Computed values

Q: What does DFT-PBEsol give for ZrCuSiP (space group P4/nmm, No. 129)?
A: The electrical resistivity at 300 K is 15.5 μΩ cm.

Task: estimate the DFT-r2SCAN result for Y₄AsSbBi₂ (space group P2/m, No. 10) (remark: without LO-TO splitting).
Answer: highest Γ-point phonon frequency 189 1/cm